DFT-PBEsol predicts that C15b MgYNi₄ has a lattice constant a of 6.905 Å, a density of 7.020 g/cm³ and a mean distance to the nearest neighbour of 2.567 Å. Experimentally, MgYNi4 (F-43m) has a = 7.023 Å (C15b, 298 K, phase in as-cast multiphase alloy, some Cu on Ni sites, XRD Rietveld refinement).

TPSS gives L10 NiFe (-1.5% strain applied along the [100] axis) (remark: doubtful) a mean Fermi velocity of 4.739 10⁵ m/s.